Calculated properties

Q: What does rev-vdW-DF2 give for a single Nb-for-W substitution in a freestanding 2H-WS2 monolayer strained in plane to ε_xx = ε_yy = +2%?
A: The equilibrium charge state at midgap is -1 e.

Task: estimate the rev-vdW-DF2 result for a single C-for-S substitution in a freestanding 2H-MoS2 monolayer strained in plane to ε_xx = ε_yy = +2%.
Answer: equilibrium charge state at midgap 0.00 e

Task: estimate the rev-vdW-DF2 result for Ti interstitial impurity inside a free-standing trigonal-prismatic (2H) WSe2 monolayer.
Answer: equilibrium charge state at midgap 0.00 e